Computed values

Task: estimate the rev-vdW-DF2//r²SCAN+rVV10 result for the reaction BuSH → SBu* + H* (by S-H scission, opening one of the surface's Si-O bonds; BuSH = butanethiol) on a-SiO₂ substrate with 4.1 Si-CH₃ sites per square nanometre (1.45 nm² supercell) (remark: r2SCAN+rVV10 missed its lab check on barriers; may include the release of crowding strain; one patch of a glass that a learned potential made; the slab may have a lower form).
Answer: activation barrier from the adsorbed state 1.22 eV and transition-state energy referenced to the reactants at infinite separation 0.65 eV

Task: estimate the RPBE//r²SCAN+rVV10 result for the reaction Si-H* + MoO2Cl2 → Si-Cl* + MoHO2Cl (ligand's swap with surface hydrogen) on Si(100)-(2×1):H, one H per surface dimer atom (1.18 nm² surface cell) (remark: not checked against measurements).
Answer: activation energy from the adsorbed state 1.11 eV, apparent barrier referenced to separated reactants 1.53 eV, E_a,rev (from adsorbed products) 0.61 eV and overall barrier height, largest energy difference between any state and a later, higher one, counting desorption 1.53 eV